{"compound": "CoNiPt", "space_group": "I4mm", "system": "neutral Pt_Ni, periodic cell with 27 atoms", "method": "WC", "N(E) within ~0.4 eV of E_F [states/eV per atom]": 1.127, "spin polarization P close to the Fermi level [%]": -56.83, "net magnetic moment of the simulation cell (spin only) [μB]": 25.3, "largest single-site spin moment (m_max) [μB]": 1.833}
{"compound": "ordered Zr0.5Ti0.5N", "space_group": "R-3m", "method": "PBE", "N(E) within ~0.4 eV of E_F [states/eV per atom]": 0.395}